Computed values

When CsAc2(IO6)(O2) [P2/m] is calculated with DFT (r2SCAN), the mean electron mass is 0.82 m_e.

When Ga4Zn7Sr3 [C2/m] is calculated with DFT (r2SCAN), the electrons per atom (filled shells, Zn 3d) is 10, the band centre from the Fermi level (filled shells, Zn 3d) is -7.42 eV, the electrons per atom (filled shells, Ga 4s) is 1.6, the band centre from the Fermi level (filled shells, Ga 4s) is -6.16 eV, the electrons per atom (filled shells, Ga 4p) is 3.3 and the band centre from the Fermi level (filled shells, Ga 4p) is -2.22 eV.

We ran DFT (r2SCAN) on Ni2AgSe3 [P-3m1] and found that its net moment is 0.0 μB/atom.

We ran r2SCAN+rVV10 on In2BiCaTe4 [P2/m] (remark: metallic, and in good metals electrons carry most of the heat) and found that its bulk over shear modulus is 1.79, its longitudinal sound speed is 3.35 km/s, its transverse sound speed is 1.89 km/s, its mean sound speed is 2.11 km/s, its Debye temperature is 198 K and its minimum lattice thermal conductivity is 0.39 W/(m K).

We ran hybrid DFT (HSE06) on Fe4Cs7S8 [Cc] and found that its calculated band gap is 1.9 eV.

When CaZr(AsO4)2 [C2/m] is calculated with DFT (r2SCAN), the shear modulus is 39.5 GPa, the Young's modulus is 97.2 GPa, the Poisson ratio is 0.23, the density is 4.00 g/cm³, the hydrostatic bulk modulus is 50.7 GPa and the universal anisotropy index is 1.4.

When MoCuBa2O6 [I4/mmm] is calculated with r2SCAN+U, the Neel temperature is 41 K, the mean field temperature is 85 K, the Curie Weiss temperature is -92 K, the magnon bandwidth is 46 meV and the fastest magnon speed is 38 km/s.

We ran r2SCAN+U+rVV10 on FeAgLiBr5 [C2/c] and found that its energy of formation is -0.8 eV/atom.